DFT results

Within DFT-r2SCAN, the fcc Cu(111) / P-3m1 Pt2Al3(11-20) junction (listed from the bottom up, matched at 20:3 surface cells, strained by up to 1.1%, each crystal's close-packed rows turned from the last one's by 14°) (remark: an idealized interface) is found to have a vertical spacing between the top Cu plane and the bottom Pt2Al3 plane of 2.23 Å, a shortest Cu-Al distance between the lower Cu and the upper Pt2Al3 of 2.43 Å and a shortest Cu-Pt distance between the lower Cu and the upper Pt2Al3 of 2.51 Å.

Within DFT-r2SCAN, the bcc Mo(110) / 7 atomic planes of bcc W(110) / bcc Mo(110) junction (listed from the bottom up, strained by up to 0.4%, close-packed rows parallel) (remark: an idealized interface) is found to have a Mo–W interlayer distance (Mo underneath) of 2.24 Å and a shortest Mo–W distance across the interface between the lower Mo and the W layer of 2.74 Å.

the hcp Ru(0001) / Si-terminated fluorite CoSi2(111) junction (from bottom to top, interface supercell of 13:7 surface cells, strain no more than 1%, close-packed rows 5° off those of the crystal before) was studied in DFT-r2SCAN (remark: an idealized interface), where its vertical spacing between the top Ru plane and the bottom CoSi2 plane equals 1.89 Å, its shortest Ru-Si distance between the lower Ru and the upper CoSi2 equals 2.28 Å and its shortest Ru-Co distance between the lower Ru and the upper CoSi2 equals 2.70 Å.

3 atomic planes of Ta-terminated cubic (rock-salt) TaN(111) sandwiched between two fcc Cu(111) electrodes (layers named in order from the bottom, domain matching 13:9:13 in surface cells, strain within 1.5%, close-packed rows offset in azimuth by 14° then 14° relative to the preceding layer, one lead twinned relative to the other) was studied in DFT-r2SCAN (remark: an idealized interface), where its interlayer distance from the TaN to the overlying Cu equals 2.20 Å, its minimum N-Cu distance at the interface between the TaN and the upper Cu equals 3.48 Å and its minimum Ta-Cu distance at the interface between the TaN and the upper Cu equals 2.47 Å.

Within DFT-r2SCAN, the fcc Ir(111) / 1 atomic plane of hcp Ti(0001) / fcc Ir(111) junction (layers named in order from the bottom, domain matching 16:13:16 in surface cells, strain within 1.8%, close-packed rows offset in azimuth by 14° then 14° relative to the preceding layer, one lead twinned relative to the other) (remark: an idealized interface; a layer is distorted or partly rebuilt) is found to have an Ir–Ti interlayer distance (Ir underneath) of 2.12 Å and a shortest Ir–Ti distance across the interface between the lower Ir and the Ti layer of 2.42 Å.

Within DFT-r2SCAN, 7 atomic planes of N-terminated cubic (rock-salt) TiN(111) sandwiched between two fcc Rh(111) electrodes (layers named in order from the bottom, domain matching 9:7:9 in surface cells, strain within 1.2%, close-packed rows offset in azimuth by 19° then 19° relative to the preceding layer, one lead twinned relative to the other) (remark: an idealized interface) is found to have an interplanar separation across the lower Rh/TiN interface of 1.88 Å, a nearest-neighbour Rh–N spacing (minimum) between the underlying Rh and the TiN of 1.98 Å and a nearest-neighbour Rh–Ti spacing (minimum) between the underlying Rh and the TiN of 2.91 Å.

the fcc Ir(111) / 4 atomic planes of bcc Ta(110) / fcc Ir(111) junction (listed from the bottom up, matched at 6:5:6 surface cells, strained by up to 0.9%, each crystal's close-packed rows turned from the last one's by 19° then 19°, the two leads twinned) was studied in DFT-r2SCAN (remark: an idealized interface), where its Ir–Ta interlayer distance (Ir underneath) equals 2.30 Å and its shortest Ir–Ta distance across the interface between the lower Ir and the Ta layer equals 2.51 Å.

Within DFT-r2SCAN, the C40 VSi2(0001) / 7 atomic planes of N-terminated rock-salt TiN(111) / C40 VSi2(0001) junction (bottom/middle/top, surface cell ratio 3:7:3, ε_max = 0.6%, in-plane rotation of close-packed rows between adjacent crystals 18° (lower interface), 18° (upper interface)) (remark: an idealized interface; a lower structure may exist) is found to have a VSi2/TiN interfacial spacing (VSi2 underneath) of 1.10 Å, a shortest Si-N contact at the bottom TiN-on-VSi2 interface of 1.75 Å, a shortest Si-Ti contact at the bottom TiN-on-VSi2 interface of 2.82 Å, a shortest V-N contact at the bottom TiN-on-VSi2 interface of 2.04 Å and a shortest V-Ti contact at the bottom TiN-on-VSi2 interface of 2.80 Å.

Within DFT-r2SCAN, the bcc Mo(110) / 3 atomic planes of Ta-terminated rock-salt TaN(111) / bcc W(110) junction (listed from the bottom up, matched at 6:5:6 surface cells, strained by up to 1.1%, each crystal's close-packed rows turned from the last one's by 19° then 19°) (remark: an idealized interface) is found to have an interplanar separation across the lower Mo/TaN interface of 2.40 Å, a nearest-neighbour Mo–N spacing (minimum) between the underlying Mo and the TaN of 3.67 Å and a nearest-neighbour Mo–Ta spacing (minimum) between the underlying Mo and the TaN of 2.62 Å.

Within DFT-r2SCAN, fcc copper(111) / fcc iridium(111) (listed from the bottom up, coherent, strained by up to 3.8%, close-packed rows parallel) (remark: an idealized interface) is found to have an interlayer distance between the lower Cu and the upper Ir of 2.17 Å and a minimum Cu–Ir separation between the underlying Cu and the overlying Ir of 2.64 Å.

Within DFT-r2SCAN, the bcc Ta(110) / bcc W(110) junction (from bottom to top, strain no more than 2.1%, close-packed rows aligned) (remark: an idealized interface) is found to have an interlayer distance between the lower Ta and the upper W of 2.26 Å and a minimum Ta–W separation between the underlying Ta and the overlying W of 2.78 Å.

the Si-terminated fluorite NiSi2(111) / 4 atomic planes of hcp Ru(0001) / Si-terminated fluorite NiSi2(111) junction (listed from the bottom up, matched at 7:13:7 surface cells, strained by up to 2.2%, each crystal's close-packed rows turned from the last one's by 5° then 5°, the two leads aligned) was studied in DFT-r2SCAN (remark: an idealized interface), where its interlayer spacing (between the lower NiSi2 and the Ru) equals 1.88 Å, its shortest Si–Ru distance across the interface between the lower NiSi2 and the Ru layer equals 2.26 Å and its shortest Ni–Ru distance across the interface between the lower NiSi2 and the Ru layer equals 2.76 Å.

the hcp Ru(0001) / 4 atomic planes of CsCl-type NiAl(110) / hcp Ru(0001) junction (listed bottom to top, 13:7:13 surface-cell match, strain ≤ 1.5%, close-packed rows parallel) was studied in DFT-r2SCAN (remark: an idealized interface), where its interlayer distance from the NiAl to the overlying Ru equals 2.19 Å, its minimum Al-Ru distance at the interface between the NiAl and the upper Ru equals 2.53 Å and its minimum Ni-Ru distance at the interface between the NiAl and the upper Ru equals 2.56 Å.

the CsCl-type NiAl(110) / 6 atomic planes of Ta-terminated anti-CdI2-type Ta2N(0001) / CsCl-type NiAl(110) junction (bottom/middle/top, surface cell ratio 8:11:8, ε_max = 3.2%, in-plane rotation of close-packed rows between adjacent crystals 8° (lower interface), 8° (upper interface)) was studied in DFT-r2SCAN (remark: an idealized interface), where its vertical distance between the facing atomic planes of Ta2N and the NiAl above it equals 2.29 Å, its closest N-Al approach between the Ta2N and the upper NiAl equals 3.62 Å, its closest N-Ni approach between the Ta2N and the upper NiAl equals 3.44 Å, its closest Ta-Al approach between the Ta2N and the upper NiAl equals 2.63 Å and its closest Ta-Ni approach between the Ta2N and the upper NiAl equals 2.50 Å.

the (0001) hcp Ru/(110) bcc Mo heterojunction (from bottom to top, interface supercell of 12:11 surface cells, strain no more than 2%, close-packed rows 14° off those of the crystal before) was studied in DFT-r2SCAN (remark: an idealized interface), where its interlayer distance between the lower Ru and the upper Mo equals 2.27 Å and its minimum Ru–Mo separation between the underlying Ru and the overlying Mo equals 2.44 Å.

Within DFT-r2SCAN, 15 atomic planes of N-terminated cubic (rock-salt) TiN(111) sandwiched between two fcc Ir(111) electrodes (layers named in order from the bottom, domain matching 16:13:16 in surface cells, strain within 0.5%, close-packed rows offset in azimuth by 14° then 14° relative to the preceding layer, one lead twinned relative to the other) (remark: an idealized interface; a lower structure may exist) is found to have an interlayer distance from the TiN to the overlying Ir of 1.87 Å, a minimum N-Ir distance at the interface between the TiN and the upper Ir of 1.99 Å and a minimum Ti-Ir distance at the interface between the TiN and the upper Ir of 2.94 Å.